## MnPtSb in F-43m, neutral antimony self-interstitial, 24-atom cell
PBE results
maximum host-atom displacement: 2.562 Å

## Zr$_4$C$_3$N in R-3m, neutral interstitial oxygen atom, 32-atom cell
PBE results
maximum host-atom displacement: 0.167 Å

## K$_5$RbS$_6$ in Amm2, neutral interstitial oxygen atom, 36-atom cell
PBE results
maximum host-atom displacement: 0.345 Å

## AlIn3O6 in R3, neutral H interstitial, 40-atom cell
PBE results
maximum host-atom displacement: 0.232 Å

## TiZrN$_2$ in P4/mmm, neutral interstitial hydrogen atom, 32-atom cell
PBE results
maximum host-atom displacement: 0.197 Å

## trisilver arsenide in P6$_3$/mmc, neutral arsenic self-interstitial, 24-atom cell
r²SCAN results
maximum host-atom displacement: 0.800 Å

## TaMoSSe$_3$ in P3m1, neutral interstitial hydrogen atom, 24-atom cell
PBE+D3(BJ) results
maximum host-atom displacement: 0.038 Å

## In3GaP4 in P-43m, neutral H interstitial, 32-atom cell
r²SCAN results
maximum host-atom displacement: 0.576 Å

## Mg3ZnS4 in Pm-3m, neutral Zn interstitial, 32-atom cell
PBEsol results
maximum host-atom displacement: 1.082 Å

## PbAl$_2$S$_4$ in Cccm, neutral interstitial hydrogen atom, 28-atom cell
PBEsol results
maximum host-atom displacement: 0.337 Å

## Ba$_3$HfTi$_2$O$_9$ in Cmm2, neutral interstitial copper atom, 30-atom cell
PBEsol results
maximum host-atom displacement: 0.488 Å

## bismuth telluride chloride in P6$_3$mc, neutral bismuth self-interstitial, under -1% of biaxial strain in the (0001) plane (on the ordered crystal's own axes), 24-atom cell
PBE+D3(BJ) results
maximum host-atom displacement: 2.577 Å

## MgZnGe$_2$O$_6$ in R3, neutral zinc self-interstitial, 40-atom cell
PBEsol results
maximum host-atom displacement: 0.376 Å

## betaII-trilithium vanadate, neutral oxygen vacancy (site 3 of 3), 32-atom cell
PBE results
maximum host-atom displacement: 0.210 Å

## B$_3$NP$_2$ in Imm2, neutral antisite phosphorus on the boron sublattice (next to 2 N), 30-atom cell
r²SCAN results
maximum host-atom displacement: 0.527 Å

## zincblende indium(III) arsenide, neutral interstitial lithium atom, 32-atom cell
PBEsol results
maximum host-atom displacement: 0.059 Å

## Al2NP in R3m, neutral H interstitial, 28-atom cell
PBEsol results
maximum host-atom displacement: 0.942 Å

## WMoCSi in P3m1, neutral C interstitial, 36-atom cell
PBEsol results
maximum host-atom displacement: 0.142 Å

## GeSi$_7$ in R3m, neutral interstitial hydrogen atom, under +1% of biaxial strain in the (0001) plane ({111} on the underlying cubic axes), 32-atom cell
LDA results
maximum host-atom displacement: 0.506 Å

## 2H-WS2 in P63/mmc, neutral S interstitial, 24-atom cell
rev-vdW-DF2 results
maximum host-atom displacement: 1.002 Å

## elemental silicon in Ia-3, neutral interstitial oxygen atom, 32-atom cell
PBE results
maximum host-atom displacement: 0.410 Å

## In$_2$GaAlSb$_4$ in Pm, neutral aluminum self-interstitial, 32-atom cell
PBEsol results
maximum host-atom displacement: 2.665 Å

## Al$_2$Cu in P-3m1, neutral copper self-interstitial, under +2% of biaxial strain in the (0001) plane ({111} on the underlying cubic axes), 27-atom cell
PBEsol results
maximum host-atom displacement: 0.533 Å

## Ti2Ag in I4/mmm, neutral N interstitial, under +2% of biaxial strain in the (001) plane, 27-atom cell
PBEsol results
maximum host-atom displacement: 0.305 Å